Calculated properties

A substitutional osmium impurity at the titanium site in rutile (TiO2) (charge +3, spin 1/2, about D2h symmetry, nucleus: Os with 6 O at 1.84 to 1.88 Å, part of the defect and with the most spin) was studied in DD-PBE0 on HSE06 geometries (remark: transition-metal guests' couplings missed their lab check; the orbital term is left out, and may be large; the isotropic part lacks core polarization), where its ¹⁸⁹Os anisotropic hyperfine parameter b (A∥ = a + 2b) equals -78.7 MHz.